| formula | symmetry | theory | remark | mixing enthalpy with respect to R-3c Y2O3 and R-3c Ti2O3 [meV atom⁻¹] |
|---|---|---|---|---|
| rhombohedral YTiO3 | R3c | optB88-vdW | doubtful: it includes the strain energy of another functional's geometry | 23.99 |